Computed values

We ran LDA on wurtzite-type AlN with ytterbium substituted on 16.7% of the cation sites (zero stress, one Al$_{40}$Yb$_8$N$_{48}$ special quasirandom structure (SQS)) and found that its √(C$_{33}$^D/ρ) is 8.05 km/s.

When wurtzite AlN with Zn on 6.25% of the cation sites and compensating vacancies on 2.08% of the N sites (stress-free, one quasi-random Al45Zn3N47 cell) is calculated with LDA, the √(C$_{33}$^D/ρ) is 10.36 km/s.

We ran PBEsol on wurtzite GaN co-doped with Ca (4.17% of cation sites) and Zr (4.17% of cation sites) (zero stress, one Ga$_{44}$Ca$_2$Zr$_2$N$_{48}$ special quasirandom structure (SQS)) (remark: not checked against measurements) and found that its √(C$_{33}$^D/ρ) is 7.49 km/s.

When wurtzite AlN co-doped with Zn (16.7% of cation sites) and Hf (16.7% of cation sites) (zero stress, one Al$_{32}$Zn$_8$Hf$_8$N$_{48}$ special quasirandom structure (SQS)) is calculated with LDA, the √(C$_{33}$^D/ρ) is 7.42 km/s.

When wurtzite-type AlN with ytterbium substituted on 4.17% of the cation sites (zero stress, one Al$_{46}$Yb$_2$N$_{48}$ special quasirandom structure (SQS)) is calculated with HSE06, the √(C$_{33}$^D/ρ) is 10.20 km/s.

When wurtzite Al0.67Sc0.33N with As on 4.17% of the anion sites (stress-free, one quasi-random Al32Sc16N46As2 cell) is calculated with LDA, the √(C$_{33}$^D/ρ) is 8.68 km/s.

When wurtzite Al$_{0.75}$Sc$_{0.25}$N co-doped with Ca (2.08% of cation sites) and Si (2.08% of cation sites) (zero stress, one Al$_{34}$Sc$_{12}$SiCaN$_{48}$ special quasirandom structure (SQS)) is calculated with r²SCAN, the √(C$_{33}$^D/ρ) is 9.37 km/s.

We ran PBEsol on wurtzite GaN co-doped with Zn (16.7% of cation sites) and Hf (16.7% of cation sites) ((0001) film, -2% epitaxial strain, one Ga$_{32}$Zn$_8$Hf$_8$N$_{48}$ SQS supercell) (remark: not checked against measurements) and found that its √(C$_{33}$^D/ρ) is 6.65 km/s.

We ran HSE06 on wurtzite GaN co-doped with Sr (25% of cation sites) and Zr (25% of cation sites) (zero stress, one Ga$_{24}$Sr$_{12}$Zr$_{12}$N$_{48}$ special quasirandom structure (SQS)) (remark: not checked against measurements) and found that its √(C$_{33}$^D/ρ) is 5.67 km/s.

When wurtzite-type AlN with gadolinium substituted on 25% of the cation sites (zero stress, one Al$_{36}$Gd$_{12}$N$_{48}$ special quasirandom structure (SQS)) is calculated with LDA, the √(C$_{33}$^D/ρ) is 7.53 km/s.

We ran PBEsol on wurtzite Al$_{0.75}$Sc$_{0.25}$N with 6.25% Ca on the cation sublattice compensated by V_N on 2.08% of N sites (zero stress, one Al$_{33}$Sc$_{12}$Ca$_3$N$_{47}$ special quasirandom structure (SQS)) and found that its √(C$_{33}$^D/ρ) is 8.54 km/s.

When wurtzite AlN alloyed with In at 8.33% of cation sites, with In filling contiguous (0001) planes in turn (no external stress, supercell composition Al$_{44}$In$_4$N$_{48}$) is calculated with r2SCAN+rVV10, the √(C$_{33}$^D/ρ) is 10.34 km/s.